Simulation summary

With rVV10, we obtain for a 2D sheet of Pt3TeS2Se3 [Cm] (1L) (remark: doubtful) a valence band maximum below the vacuum level of 5.53 eV.
Calculations on a (010)-oriented film of calcium lead telluride (CaPb2Te3) (approximately 10 Å thick) with r²SCAN yield a valence band maximum below the vacuum level of 4.56 eV.
Calculations on a 2D sheet of Bi2S2Te [R-3m] (1L) with r²SCAN+rVV10 yield a valence band maximum below the vacuum level of 6.50 eV.
With rev-vdW-DF2, we obtain for a 2D sheet of FeMoO4Cl [P4/nmm] (1L) (remark: not the ground state) a valence band maximum below the vacuum level of 7.68 eV.
With r²SCAN, we obtain for a (010)-oriented surface of cesium lithium bromide (Cs2Li3Br5) [C2/m] (8.7 Å thick film) a valence band maximum below the vacuum level of 6.31 eV.
With HISS+SOC, we obtain for a (010) film of MgHgS2 (about 9 Å thick (on the ordered crystal's own axes), with Cd for the outermost Hg) a valence band maximum below the vacuum level of 6.87 eV.
Calculations on a Cd_{Cu} center in a sheet of CuC4N2H4Cl2 (substituted fraction x = 1/4) with HSE yield a valence band maximum below the vacuum level of 6.94 eV.
Calculations on the (100) surface of K2NaSbO4 [I-4] (15.3 Å film) with r²SCAN yield a valence band maximum below the vacuum level of 6.32 eV.
Calculations on a 2D sheet of Bi5SbSe2Te7 [Cm] (1L) with LDA yield a valence band maximum below the vacuum level of 5.27 eV.
With HISS, we obtain for a (11-20)-oriented surface of yttrium scandium aluminum nitride (YScAl2N4) [R3m] (6.2 Å thick film) a valence band maximum below the vacuum level of 4.69 eV.
With HSE, we obtain for a Br_{Se} center (next to 1 Mo and 2 Re) in a sheet of tantalum molybdenum rhenium selenide (TaMoReSe6) (substituted fraction x = 1/18) (remark: doubtful) a valence band maximum below the vacuum level of 4.83 eV.
Calculations on a (100)-oriented surface of lead cadmium sulfide (Pb2CdS3) [Immm] (4.0 Å thick film) with GGA-PBEsol yield a valence band maximum below the vacuum level of 4.89 eV.